Simulation summary

r2SCAN+rVV10 predicts that Hf3Sn2S8 [Pbam] has an average volume per atom of 24.6 Å³ per atom.